Computed values

r²SCAN run on ordered Ga0.5Al0.5N (#31) finished: cell volume per atom = 10.9 Å³ per atom
PET-OMat-S+D3(BJ) (machine-learned potential) run on W3MoS8 (Imm2) finished: cell volume per atom = 17.6 Å³ per atom